HSE06 with spin-orbit coupling gives Bi2Sb4Te9 (P-3m1) a SOC-included electronic gap at the HSE06 level of 0.15 eV, an E$_{inv}$ (HSE06, negative for inverted bands) of -0.35 eV and a HSE06 topologically non-trivial gap of 0.15 eV.
HSE06 with spin-orbit coupling gives Hg$_3$CdO$_4$ (P$\bar{4}$3m, cubic) a SOC-included electronic gap at the HSE06 level of 0.10 eV, an E$_{inv}$ (HSE06, negative for inverted bands) of -0.60 eV and a HSE06 topologically non-trivial gap of 0.10 eV.
HSE06 with spin-orbit coupling predicts that SrBi$_3$ (C2/m, monoclinic) has a SOC-included electronic gap at the HSE06 level of 0.00 eV, an E$_{inv}$ (HSE06, negative for inverted bands) of -1.21 eV and a HSE06 topologically non-trivial gap of 0.00 eV.
HSE06 with spin-orbit coupling gives Sb4Se3 (R-3m) a SOC-included electronic gap at the HSE06 level of 0.08 eV, an E$_{inv}$ (HSE06, negative for inverted bands) of -1.23 eV and a HSE06 topologically non-trivial gap of 0.08 eV.
HSE06 with spin-orbit coupling gives LiMgNiBi (F$\bar{4}$3m, cubic) a SOC-included electronic gap at the HSE06 level of 0.00 eV and an E$_{inv}$ (HSE06, negative for inverted bands) of -2.24 eV.
HSE06 with spin-orbit coupling predicts that TlSe (R$\bar{3}$m, rhombohedral) has a SOC-included electronic gap at the HSE06 level of 0.14 eV, an E$_{inv}$ (HSE06, negative for inverted bands) of -0.62 eV and a HSE06 topologically non-trivial gap of 0.14 eV.
HSE06 with spin-orbit coupling predicts that PtSb$_2$Te$_5$ (P$\bar{3}$m1, trigonal) has a SOC-included electronic gap at the HSE06 level of 0.00 eV, an E$_{inv}$ (HSE06, negative for inverted bands) of -0.41 eV and a HSE06 topologically non-trivial gap of 0.00 eV.
HSE06 with spin-orbit coupling predicts that NaAu (P6$_3$/mmc, hexagonal) has a SOC-included electronic gap at the HSE06 level of 0.00 eV, an E$_{inv}$ (HSE06, negative for inverted bands) of -2.53 eV and a HSE06 topologically non-trivial gap of 0.00 eV.
HSE06 with spin-orbit coupling gives TlBiTe$_2$ (P6$_3$/mmc, hexagonal) a SOC-included electronic gap at the HSE06 level of 0.04 eV, an E$_{inv}$ (HSE06, negative for inverted bands) of -0.04 eV and a HSE06 topologically non-trivial gap of 0.04 eV.